First-principles data

According to RPBE//r²SCAN+rVV10, the reaction F(g) → F(surface) on F-covered Al(111) at a coverage of 21.8 F atoms/nm², starting from the clean surface (surface unit cell of 0.83 nm²) (remark: r2SCAN+rVV10 missed its lab check; a rebuilt layer, which a real surface needn't reach) has a ΔEr averaged over coverage from 0 to this value of -5.16 eV.

At the B3LYP-D4/C-PCM level, the fourth transition state in the aqueous oxidation of the Ga-P bond of Ga(OH)2(H2O)-PH2 (a cluster model of GaP) by Cl2 (3 further explicit waters, etchant at 1 mol/L, multistep oxidation; at this point: Ga-P breaks) shows a d(Ga–P) for the bond to the leaving group of 2.677 Å and a magnitude of the imaginary wavenumber of 55 1/cm.